Simulation summary

* Sc$_2$S$_2$Se in R$\bar{3}$m, No. 166: rev-vdW-DF2 density 3.483 g/cm³, mean distance to the nearest neighbour 2.551 Å, lattice constant a 3.771 Å, lattice constant c 27.05 Å, mean distance from the Sc site to its 6 nearest neighbours 2.656 Å
* TaMo3Se7Te in P3m1: r2SCAN+D3(BJ) density 7.420 g/cm³, mean distance to the nearest neighbour 2.561 Å, lattice constant a 3.371 Å, lattice constant c 26.13 Å, mean distance from the Ta site to its 6 nearest neighbours 2.575 Å
* MgCd$_2$O$_3$ in P3m1, No. 156: r2SCAN density 5.550 g/cm³, mean distance to the nearest neighbour 2.085 Å, lattice constant a 3.482 Å, lattice constant c 16.93 Å, mean distance from the Cd site to its 4 nearest neighbours 2.175 Å
* CrCl3 in Pm-3m: r2SCAN (remark: not the ground state) density 2.532 g/cm³, mean distance to the nearest neighbour 2.350 Å, lattice constant a 4.700 Å, mean distance from the Cr site to its 6 nearest neighbours 2.350 Å; vs experimental value: CrCl3 (hexagonal): density 2.87 g/cm³ (298 K)
* Zr$_3$S$_2$Te$_2$Se$_2$ in P1, No. 1, ordered, space group P1, 53% unlike pairs: r2SCAN+D3(BJ) density 5.126 g/cm³, mean distance to the nearest neighbour 2.653 Å, lattice constant a 6.608 Å, lattice constant b 7.478 Å, lattice constant c 9.988 Å
* RuCo$_3$NiAg$_3$ in P1, No. 1, ordered, space group P1, 53% unlike pairs: PBEsol density 10.37 g/cm³, mean distance to the nearest neighbour 2.471 Å, lattice constant a 4.886 Å, lattice constant b 5.256 Å, lattice constant c 8.852 Å
* La4Ir3Zn in Pmm2: PBEsol density 10.47 g/cm³, mean distance to the nearest neighbour 2.832 Å, lattice constant a 3.977 Å, lattice constant b 4.413 Å, lattice constant c 10.83 Å, mean distance from the Ir site to its 9 nearest neighbours 3.000 Å
* Ta$_4$VCr$_5$ in P4/mmm, No. 123: r2SCAN density 12.12 g/cm³, mean distance to the nearest neighbour 2.629 Å, lattice constant a 3.053 Å, lattice constant c 15.22 Å, mean distance from the Cr site to its first shell of neighbours 2.728 Å
* Lu$_6$MnAs$_2$ in P$\bar{6}$2m, No. 189: r2SCAN density 9.910 g/cm³, mean distance to the nearest neighbour 2.933 Å, lattice constant a 7.623 Å, lattice constant c 4.178 Å, mean distance from the Lu site to its first shell of neighbours 3.233 Å
* Ta$_2$W$_3$Co$_4$ in P$\bar{3}$m1, No. 164: PBEsol density 15.23 g/cm³, mean distance to the nearest neighbour 2.552 Å, lattice constant a 4.303 Å, lattice constant c 7.813 Å, mean distance from the Co site to its 8 nearest neighbours 2.623 Å
* MoCu$_3$ in P6$_3$/mmc, No. 194: r2SCAN density 9.397 g/cm³, mean distance to the nearest neighbour 2.562 Å, lattice constant a 5.323 Å, lattice constant c 4.128 Å, shortest distance from Mo to another atom 2.595 Å
* Al$_2$Ni in I4$_1$/amd, No. 141: r2SCAN density 4.488 g/cm³, mean distance to the nearest neighbour 2.477 Å, lattice constant a 2.757 Å, lattice constant c 21.94 Å, mean distance from the Ni site to its 12 nearest neighbours 2.571 Å
* Ag$_5$S$_2$Cl in C2/m, No. 12: HSE06 density 6.167 g/cm³, mean distance to the nearest neighbour 2.528 Å, lattice constant a 6.864 Å, lattice constant b 6.948 Å, lattice constant c 7.988 Å, β of the conventional cell 115.4 °
* Sc$_2$Cu$_2$Al in P4/mbm, No. 127: r2SCAN density 4.754 g/cm³, mean distance to the nearest neighbour 2.608 Å, lattice constant a 6.965 Å, lattice constant c 3.513 Å, mean distance from the Al site to its 14 nearest neighbours 3.071 Å
* Cu$_3$SbS$_4$ in Amm2, No. 38, Ima2 ordered phase: r2SCAN (remark: doubtful: a label or description may not fit the structure that was computed) density 4.908 g/cm³, mean distance to the nearest neighbour 2.300 Å; vs experimental value: Cu3SbS4 (famatinite, I-42m): density 4.66 g/cm³
* Zr$_4$C$_2$PSe in P$\bar{6}$m2, No. 187: r2SCAN density 6.407 g/cm³, mean distance to the nearest neighbour 2.446 Å, lattice constant a 3.469 Å, lattice constant c 12.40 Å, mean distance from the Zr site to its 3 nearest neighbours 2.357 Å
* Cd$_2$Be$_3$Te$_5$ in I$\bar{4}$m2, No. 119: r2SCAN density 5.412 g/cm³, mean distance to the nearest neighbour 2.552 Å, lattice constant a 4.202 Å, lattice constant c 30.93 Å, mean distance from the Be site to its 4 nearest neighbours 2.494 Å
* Zr$_3$S$_4$Te$_2$ in C2/m, No. 12: r2SCAN+D3(BJ) density 4.571 g/cm³, mean distance to the nearest neighbour 2.610 Å, lattice constant a 14.96 Å, lattice constant b 3.745 Å, lattice constant c 8.918 Å, β of the conventional cell 107.1 °
* W2Ir3Co3 in P-6m2: r2SCAN density 17.44 g/cm³, mean distance to the nearest neighbour 2.634 Å, lattice constant a 5.375 Å, lattice constant c 4.266 Å, mean distance from the W site to its 12 nearest neighbours 2.664 Å
* LaNiGe in P6$_3$/mmc, No. 194: r2SCAN density 7.051 g/cm³, mean distance to the nearest neighbour 2.662 Å, lattice constant a 4.134 Å, lattice constant c 8.599 Å, mean distance from the Ni site to its 3 nearest neighbours 2.387 Å
* PdSiS in Pca21: r2SCAN density 5.605 g/cm³, mean distance to the nearest neighbour 2.250 Å, lattice constant a 5.804 Å, lattice constant b 5.930 Å, lattice constant c 5.734 Å, mean distance from the Si site to its 4 nearest neighbours 2.344 Å
* Zr$_6$MnNi in I4/mmm, No. 139: r2SCAN density 7.001 g/cm³, mean distance to the nearest neighbour 2.859 Å, lattice constant a 4.561 Å, lattice constant c 15.07 Å, mean distance from the Mn site to its 8 nearest neighbours 2.770 Å
* NaInO$_2$ in R$\bar{3}$m, No. 166: PBEsol density 5.659 g/cm³, mean distance to the nearest neighbour 2.267 Å, lattice constant a 3.245 Å, lattice constant c 16.39 Å, mean distance from the O site to its 6 nearest neighbours 2.324 Å; vs experimental value: a = 3.235, c = 16.35 Å (CsCl2I type)
* rutile TiO$_2$: r2SCAN density 4.250 g/cm³, mean distance to the nearest neighbour 1.948 Å, lattice constant a 4.597 Å, lattice constant c 2.954 Å, mean distance from the Ti site to its 6 nearest neighbours 1.959 Å; vs experimental value: density 4.2 g/cm³ (rutile), a = 4.593, c = 2.961 Å (rutile)
* Sn$_2$Sc$_2$Te$_5$ in P$\bar{3}$m1, No. 164: r2SCAN+rVV10 density 5.707 g/cm³, mean distance to the nearest neighbour 3.001 Å, lattice constant a 4.288 Å, lattice constant c 17.64 Å, mean distance from the Sc site to its 6 nearest neighbours 2.979 Å
* Sc9In2GaN3 in P-3m1: r2SCAN density 4.732 g/cm³, mean distance to the nearest neighbour 2.399 Å, lattice constant a 6.275 Å, lattice constant c 7.678 Å, mean distance from the Sc site to its 2 nearest neighbours 2.218 Å
* In$_3$AlN$_2$As$_2$ in P3m1, No. 156: r2SCAN density 5.714 g/cm³, mean distance to the nearest neighbour 2.300 Å, lattice constant a 3.790 Å, lattice constant c 12.83 Å, mean distance from the N site to its 4 nearest neighbours 2.223 Å
* MnFe3Sn4 in R3: PBEsol density 9.179 g/cm³, mean distance to the nearest neighbour 2.589 Å, lattice constant a 7.089 Å, lattice constant c 8.696 Å, mean distance from the Sn site to its 13 nearest neighbours 2.883 Å
* Mg$_4$Sn$_3$ in Immm, No. 71: r2SCAN density 4.619 g/cm³, mean distance to the nearest neighbour 3.125 Å
* KNaCdSnS4 in C2: PBEsol density 3.610 g/cm³, mean distance to the nearest neighbour 2.587 Å, lattice constant a 8.405 Å, lattice constant b 25.65 Å, lattice constant c 6.806 Å, β of the conventional cell 127.6 °
* Cu2InSn in Pmmn, started as P21/m: r2SCAN density 8.106 g/cm³, mean distance to the nearest neighbour 2.592 Å, lattice constant a 4.116 Å, lattice constant b 5.031 Å, lattice constant c 7.134 Å, shortest distance from Sn to another atom 2.665 Å
* BaPtTeS$_6$ in P312, No. 149: r2SCAN density 4.536 g/cm³, mean distance to the nearest neighbour 2.471 Å, lattice constant a 6.292 Å, lattice constant c 6.966 Å, mean distance from the S site to its 2 nearest neighbours 2.423 Å